| compound | symmetry | system | functional | remark | result | experiment |
|---|---|---|---|---|---|---|
| trigonal ordered Mg0.25Cd0.5Hg0.25S | P3m1, trigonal | - | DFT-PBEsol | without LO-TO splitting | maximum zone-center phonon frequency (no LO-TO splitting) 350 1/cm | - |
| HfTiTaSn | P4mm | - | DFT-HSE06 | without LO-TO splitting | maximum zone-center phonon frequency (no LO-TO splitting) 247 1/cm | - |
| cubic Zn2Si | Fm-3m, cubic | - | DFT-PBEsol | - | density of electronic states g(E) within roughly 0.2 eV on either side of the Fermi level 0.219 states/eV per atom; mean Fermi speed 10.03 10⁵ m/s | - |
| Ba2C2Te | C2/m | - | DFT-PBEsol | - | heat of formation -0.63 eV atom⁻¹ | - |
| 4H-silicon carbide | - | uniaxial [11-20] strain of +2.4%, laterally clamped | MN15-L | - | calculated minimum direct energy gap 3.661 eV | unstrained SiC (cubic, F-43m): smallest direct gap 6.0 eV (300 K) |
| tetragonal Ti2Te | I4/mmm, tetragonal | - | MS2 | - | heat of formation -0.50 eV atom⁻¹ | - |
| trigonal ScAl5N6 | P3m1, trigonal | - | DFT-PBEsol | - | ε(0) 9.8 | - |
| orthorhombic Hf2PtPd | Amm2, orthorhombic | - | DFT-HSE06 | without LO-TO splitting | maximum zone-center phonon frequency (no LO-TO splitting) 172 1/cm | - |
| HfMoGe | Pnma | +1% biaxial strain in the (010) plane | DFT-r2SCAN | - | a 7.049 Å; cell length b 3.492 Å; c lattice constant 8.399 Å; density ρ 11.15 g/cc; average nearest-neighbour interatomic distance 2.628 Å; minimum first-shell distance around Mo 2.562 Å | - |
| tetragonal RuAl5 | I4/mcm, tetragonal | - | DFT-HSE06 | - | density of electronic states g(E) within roughly 0.4 eV on either side of the Fermi level 0.362 states/eV per atom | - |
| tetragonal ordered In0.25Al0.75P0.5As0.5 | P-4m2, tetragonal | under uniaxial strain of +1% in the [110] direction | DFT-r2SCAN | - | E(ε) − E(0) 0.565 meV/atom; σ_uniaxial (tensile > 0) 0.812 GPa | - |
| Ba4AuZn | P4/mmm | on the lattice of Ba4CuZn | DFT-r2SCAN | - | average nearest-neighbour interatomic distance 3.442 Å; average Au-site bond length (8 nearest neighbors) 3.427 Å | - |
| monoclinic Zr3Ta6BC2 | C2/m, monoclinic | - | DFT-PBEsol | - | density ρ 11.95 g/cc; average nearest-neighbour interatomic distance 2.201 Å; a 7.817 Å; cell length b 8.723 Å; c lattice constant 5.706 Å; cell angle beta (conventional cell) 95.07 degrees | - |
| tetragonal Zr2InSn | P4/mmm, tetragonal | - | DFT-PBEsol | - | density of electronic states g(E) within roughly 0.2 eV on either side of the Fermi level 0.552 states/eV per atom; mean Fermi speed 5.112 10⁵ m/s; shear modulus (VRH average) 32.62 GPa; Hill-averaged Young's modulus 88.73 GPa; C11 180.2 GPa; C12 53.30 GPa | - |
| monoclinic ordered Hg0.2Zn0.8Se0.2Te0.8 | Cm, monoclinic | (001) biaxial strain, ε = +1.5% | PET-OMAD-S (machine-learned potential) | without LO-TO splitting | maximum zone-center phonon frequency (no LO-TO splitting) 203 1/cm | - |
| monoclinic LuScAu2O6 | P2/m, monoclinic | (100) biaxial strain, ε = +3% | PET-MAD-S 1.6 (machine-learned potential) | - | E(ε) − E(0) 24.64 meV/atom; avg. in-plane stress (+ = tension) 9.394 GPa | - |
| Ta2MoRh | P4/mmm | - | DFT-PBEsol | doubtful: differences from other cells or methods may come from unequal k-meshes, smearings or other settings; without LO-TO splitting | maximum zone-center phonon frequency (no LO-TO splitting) 243 1/cm | - |
| rhombohedral NaRuF6 | R-3, rhombohedral | - | DFT (LDA) | - | maximum local spin moment 2.058 μB | - |
| B5P2AsBiSb | P1 | - | optB86b-vdW | - | heat of formation 0.13 eV atom⁻¹ | - |
| La6MnZnN2 | I4/mmm | +2.4% biaxial strain in the (110) plane | DFT-PBEsol | - | total magnetic moment per atom 0.37 μB/atom | - |
| trigonal NbSi5C6 | P3m1, trigonal | - | DFT-r2SCAN | - | density ρ 3.841 g/cc; average nearest-neighbour interatomic distance 1.907 Å; a 3.123 Å; c lattice constant 15.63 Å; average Nb-site bond length (4 nearest neighbors) 2.069 Å | - |
| orthorhombic AlInPBi | Pmm2, orthorhombic | - | r2SCAN+SOC | - | heat of formation -0.18 eV atom⁻¹ | - |
| rhombohedral TiNb2B6 | R-3m, rhombohedral | - | DFT-r2SCAN | - | heat of formation -0.89 eV atom⁻¹ | - |
| MgSiPAs | I212121 | - | DFT-PBEsol | doubtful | mean electronic dielectric constant ε∞ 9.560; directionally averaged long-wavelength refractive index 3.092 | - |
| Ce2Co2Si5Ge | Amm2 | - | SevenNet-l3i5 (machine-learned potential) | - | shear modulus (VRH average) 45.18 GPa; Hill-averaged Young's modulus 121.0 GPa; highest Γ-point phonon frequency of the simulation cell 438.1 1/cm; ΔH_mix relative to CeCoGe3 (I4mm) and CeCoSi3 (I4mm) -4.107 meV/atom; Hill-averaged Poisson ratio 0.339; longitudinal acoustic velocity (polycrystalline average) 5.473 km/s | - |
| tetragonal ordered Ba0.5Sr0.5NiSi | P4mm, tetragonal | - | MACE-MPA-0 (machine-learned potential) | - | C44 9.84 GPa; Hill-averaged Poisson ratio 0.241; longitudinal acoustic velocity (polycrystalline average) 3.143 km/s; transverse acoustic velocity vT in polycrystalline form 1.835 km/s; Debye temperature derived from elastic moduli 206.9 K | - |
| orthorhombic Hf2ZrGa3 | Cmmm, orthorhombic | - | r2SCAN+rVV10 | doubtful: it includes the strain energy of another functional's geometry | heat of formation -0.51 eV atom⁻¹ | - |
| monoclinic ordered Mo0.5W2.5RuCN | C2, monoclinic | - | DFT-r2SCAN | - | density of electronic states g(E) within roughly 0.4 eV on either side of the Fermi level 0.479 states/eV per atom; highest Γ-point phonon frequency of the simulation cell 716.7 1/cm; ΔH_mix relative to Mo3RuCN (Imm2) and W3RuCN (Imm2) 1.439 meV/atom | - |
| tetragonal TiNi2Si2 | I4/mmm, tetragonal | - | PET-OMat-S (machine-learned potential) | without LO-TO splitting | maximum zone-center phonon frequency (no LO-TO splitting) 544 1/cm | - |
| tetragonal VTl2F4 | I4/mmm, tetragonal | - | PET-OMat-S (machine-learned potential) | without LO-TO splitting | maximum zone-center phonon frequency (no LO-TO splitting) 437 1/cm | - |
| trigonal ordered WS1.5Te0.5 | P3m1, trigonal | under uniaxial strain of -1% in the [11-20] direction | r2SCAN+D3(BJ) | - | average strain perpendicular to the loading direction 0.164 % | - |
| Ru2Al3 | I4/mmm | - | DFT-r2SCAN | - | heat of formation -0.77 eV atom⁻¹ | - |